First-principles data

A calcium–sulfur defect pair (Ca(Ga)–S(N)) in GaN (charge +1, spin 1/2, about Cs symmetry, nucleus: Ca with 4 N at 2.18 to 2.53 Å and 1 S at 2.53 Å, part of the defect, 2.22 Å from the atom with the most spin) was studied in DD-PBE0 on HSE06 geometries, where its quadrupole coupling eQVzz/h of ⁴³Ca equals 3.60 MHz and its net spin on the atom (in its Voronoi cell) equals 0.039 electrons.
A calcium–lithium defect pair (Ca(Ga)–Li(Ga)) in beta-Ga₂O₃ (charge -2, spin 1/2, on the Ga site with 4 O at a mean 1.84 Å and the Ga site with 6 O at a mean 2.00 Å, about C1 symmetry, nucleus: Ca with 6 O at 2.15 to 2.36 Å, part of the defect, 2.28 Å from the atom with the most spin) was studied in hybrid DFT (HSE06), where its quadrupole coupling eQVzz/h of ⁴³Ca equals -3.58 MHz, its field-gradient asymmetry η equals 0.23, its net spin on the atom (in its Voronoi cell) equals -0.002 electrons, its net s spin on the atom (in its PAW sphere) equals -0.002 electrons and its net d spin on the atom (in its PAW sphere) equals -0.002 electrons.
Within DD-PBE0 on HSE06 geometries, Ca on Hf's site next to Nb on Hf's site in monoclinic HfO2 (space group P21/c) (charge -2, spin 1/2, about C1 symmetry, nucleus: Ca with 7 O at 2.21 to 2.41 Å, part of the defect, 3.26 Å from the atom with the most spin) is found to have a quadrupole coupling eQVzz/h of ⁴³Ca of -1.52 MHz and a net spin on the atom (in its Voronoi cell) of 0.000 electrons.
Within DD-PBE0 on HSE06 geometries, a calcium atom occupying an aluminum lattice site in sapphire (Al₂O₃) (charge 0, spin 1/2, about C1 symmetry, nucleus: Ca with 6 O at 2.08 to 2.31 Å, part of the defect, 2.15 Å from the atom with the most spin) is found to have a quadrupole coupling eQVzz/h of ⁴³Ca of -4.98 MHz and a net spin on the atom (in its Voronoi cell) of 0.014 electrons.
A calcium–zirconium defect pair (Ca(Y)–Zr(Y)) in bixbyite Y₂O₃ (charge +1, spin 1/2, on the Y site with 6 O at a mean 2.28 Å and the Y site with 6 O at a mean 2.28 Å, about C1 symmetry, nucleus: Ca with 6 O at 2.34 to 2.50 Å, part of the defect, 2.5 Å from the atom with the most spin) was studied in hybrid DFT (HSE06), where its quadrupole coupling eQVzz/h of ⁴³Ca equals -5.10 MHz, its field-gradient asymmetry η equals 0.31, its net spin on the atom (in its Voronoi cell) equals 0.000 electrons, its net s spin on the atom (in its PAW sphere) equals -0.001 electrons and its net d spin on the atom (in its PAW sphere) equals -0.001 electrons.
A calcium–vacancy defect pair (Ca(Al)–V(N)) in AlN (charge +1, spin 1/2, about Cs symmetry, nucleus: Ca with 4 N at 2.19 to 2.87 Å, part of the defect, 3.11 Å from the atom with the most spin) was studied in r2SCAN on HSE06 geometries, where its quadrupole coupling eQVzz/h of ⁴³Ca equals -2.62 MHz and its net spin on the atom (in its Voronoi cell) equals 0.161 electrons.